DFT results

compound  symmetry  method  remark  mixing energy relative to SnGe₃STe₃ and SnGe₃SSe₃ in the Pm structure [meV/atom]
SnGe₃STeSe₂  Pm  SevenNet-l3i5 (machine-learned potential)  doubtful: the cell and its end members may not have kept one structure  -5.705